| Formula | Space group | Theory | E_onset (direct absorption, α = 1/μm) [eV] | Calculated absorption onset energy minus bandgap [eV] | E_onset (direct absorption, α = 10/μm) [eV] | 589 nm absorption coefficient due to k-conserving transitions [per μm] | Ideal solar cell efficiency for a 0.5 μm thick absorber with direct absorption only [%] |
|---|---|---|---|---|---|---|---|
| rhombohedral Li₃PdSc₃O₈ | R3̄m, rhombohedral | r2SCAN shifted to the HSE06 gap | 4.02 | 0.52 | 4.52 | 0.00 | 0.2 |
| rhombohedral C₁₂H₂₄B₂F₈GdNa₅O₂₁ | R32, rhombohedral | r2SCAN+rVV10 shifted to the HSE06 gap | 7.13 | 0.14 | 7.81 | 0.00 | 0.0 |
| monoclinic RbSb₂O₄(PO₄) | C2/c, monoclinic | r2SCAN shifted to the HSE06 gap | 4.83 | 0.51 | 5.68 | 0.00 | 0.0 |
| monoclinic AgCrO₂ (silver chromite) | P2/c, monoclinic | r2SCAN+U shifted to the HSE06 gap | 3.47 | 0.36 | 3.83 | 0.00 | 1.3 |
| orthorhombic CsKZnH₄ | Cmcm, orthorhombic | r2SCAN shifted to the HSE06 gap | 4.52 | 0.05 | 4.95 | 0.00 | 0.0 |
| orthorhombic CH₃N₅ | P2₁2₁2₁, orthorhombic | r2SCAN+rVV10 shifted to the HSE06 gap | 5.00 | 0.07 | 5.46 | 0.00 | 0.0 |
| trigonal EuF₃ (europium(III) fluoride) | P3̄m1, trigonal | r2SCAN shifted to the HSE06 gap | 5.16 | 0.22 | 5.20 | 0.00 | 0.0 |
| orthorhombic Am₂O₂(CO₃) | Cmcm, orthorhombic | r2SCAN shifted to the HSE06 gap | 2.93 | 0.00 | 3.19 | 0.00 | 5.4 |
| SrCaPbCl6 | P42nm | r2SCAN shifted to the HSE06 gap with spin–orbit coupling | 4.60 | 0.00 | 4.60 | 0.00 | 0.0 |
| paraelectric lithium tantalate | - | r2SCAN shifted to the HSE06 gap | 4.94 | 0.12 | 5.08 | 0.00 | 0.0 |
| trigonal KTlZnF₆ | P3̄1c, trigonal | r2SCAN shifted to the HSE06 gap | 5.68 | 0.54 | 6.74 | 0.00 | 0.0 |
| K2PuO2Cl4 | C2/m | r2SCAN+rVV10 shifted to the HSE06 gap | 2.87 | 0.24 | 4.17 | 0.00 | 4.4 |